Calculated properties

1. cubic Na3 O3 Sb1 in I4̄3m: GGA-PBE calculated minimum direct band gap 3.102 eV